Simulation summary

Pt₂Te₂Se₃S₅ (P1) / B1WC (remark: doubtful: it includes the strain energy of another functional's geometry) / energy of mixing from PtTeSe4 and PtTeS4 in the C2/m structure: 0.178 meV/atom
PtTeSe₂S₂ (P1) / HSE06+D3(BJ) (remark: doubtful: it includes the strain energy of another functional's geometry) / energy of mixing from PtTeSe4 and PtTeS4 in the C2/m structure: -0.274 meV/atom
PtTeSe₃S (P1) / r2SCAN (remark: doubtful: it includes the strain energy of another functional's geometry) / energy of mixing from PtTeSe4 and PtTeS4 in the C2/m structure: 1.352 meV/atom